Computed values

1. HgNa2SiO4 (Pc): HSE06 theoretical smallest direct band-gap energy Eg,dir 3.17 eV
2. Cd2GeSiAs4 (I-4): HSE06 theoretical smallest direct band-gap energy Eg,dir 1.01 eV, theoretical electronic band gap Eg with SOC included 0.96 eV
3. GaAc2N3 (Cmcm): HSE06 theoretical smallest direct band-gap energy Eg,dir 2.16 eV, theoretical electronic band gap Eg with SOC included 2.00 eV
4. SbSiN (Pca21): HSE06 theoretical smallest direct band-gap energy Eg,dir 0.43 eV, theoretical electronic band gap Eg with SOC included 0.33 eV
5. DyRbTe2 (R-3m): HSE06 (remark: 4f levels left out) theoretical smallest direct band-gap energy Eg,dir 2.94 eV, theoretical electronic band gap Eg with SOC included 1.64 eV
6. CuAu-I AlInAs2: HSE06 theoretical smallest direct band-gap energy Eg,dir 1.53 eV
7. Be5Hg2Mg3F20 (Fddd): HSE06 theoretical smallest direct band-gap energy Eg,dir 6.00 eV
8. Hf2Ba3O7 (I4/mmm): HSE06 theoretical smallest direct band-gap energy Eg,dir 5.29 eV, theoretical electronic band gap Eg with SOC included 5.17 eV
9. ZnN6 (P21/c): HSE06 theoretical smallest direct band-gap energy Eg,dir 5.29 eV
10. Gd3Mg2Si3O11N (I-4): HSE06 theoretical smallest direct band-gap energy Eg,dir 3.61 eV, theoretical electronic band gap Eg with SOC included 3.60 eV
11. InMg4SbTe4 (C2221): HSE06 theoretical smallest direct band-gap energy Eg,dir 1.95 eV, ρ 4.10 g/cc
12. Ti2Zn3O7 (Cmc21): HSE06 theoretical smallest direct band-gap energy Eg,dir 4.31 eV
13. Al13MgNaTe20 (P1): r2SCAN+rVV10 theoretical smallest direct band-gap energy Eg,dir 1.82 eV
14. Ga2ZnHgLi2S6 (C2): HSE06 theoretical smallest direct band-gap energy Eg,dir 2.91 eV, theoretical electronic band gap Eg with SOC included 2.90 eV, ρ 4.06 g/cc, E_hull (compound itself excluded from the hull) 21 meV per atom
15. HfRaN2 (Pbca): r²SCAN theoretical smallest direct band-gap energy Eg,dir 2.20 eV
16. HfCdCs2S4 (Fddd): HSE06 theoretical smallest direct band-gap energy Eg,dir 4.06 eV